With DD-PBE0 on HSE06 geometries, we obtain for the (Mg_Al–Zn_Al) defect complex in wurtzite aluminum nitride (P63mc) (charge -1, spin 1/2, about Cs symmetry, nucleus: N with 3 Al at 1.85 to 1.86 Å and 1 Mg at 2.07 Å, 3.15 Å from the atom with the most spin) a ¹⁴N isotropic hyperfine coupling constant of 3.64 MHz, a ¹⁴N anisotropic hyperfine constant b (A∥ = a + 2b) of 3.08 MHz, an e²Qq/h (¹⁴N) of -0.34 MHz and a ∫(ρ↑ − ρ↓) dV over the atom's Voronoi cell of 0.057 electrons.
With DD-PBE0 on HSE06 geometries, we obtain for the point defect Co_Si in sinoite (disilicon dinitride oxide) (charge +1, spin 3, about C1 symmetry, nucleus: N with 2 Si at 1.75 to 1.76 Å and 1 Co at 1.91 Å, 1.91 Å from the atom with the most spin) a ¹⁴N isotropic hyperfine coupling constant of 11.2 MHz, a ¹⁴N anisotropic hyperfine constant b (A∥ = a + 2b) of 5.17 MHz, an e²Qq/h (¹⁴N) of 3.87 MHz and a ∫(ρ↑ − ρ↓) dV over the atom's Voronoi cell of 0.845 electrons.
With PBEsol on HSE06 geometries, we obtain for the point defect Cd_Si in β-silicon nitride (charge -1, spin 1/2, about Cs symmetry, nucleus: N with 3 Si at 1.72 to 1.74 Å, 2.73 Å from the atom with the most spin, mean of 2 alike) a ¹⁴N isotropic hyperfine coupling constant of 0.74 MHz, a ¹⁴N anisotropic hyperfine constant b (A∥ = a + 2b) of 1.67 MHz, an e²Qq/h (¹⁴N) of -2.11 MHz and a ∫(ρ↑ − ρ↓) dV over the atom's Voronoi cell of 0.028 electrons.
Calculations on the (Be_Ga–V_Ga) defect complex in wurtzite gallium nitride (P63mc) (charge -1, spin 3/2, about C1 symmetry, nucleus: N with 3 Ga at 1.92 to 1.93 Å, 3.62 Å from the atom with the most spin, mean of 2 alike) with r2SCAN on HSE06 geometries (remark: in a test radical the isotropic part was over 25% off the all-electron value) yield a ¹⁴N isotropic hyperfine coupling constant of 19.2 MHz and a ¹⁴N anisotropic hyperfine constant b (A∥ = a + 2b) of 11.8 MHz.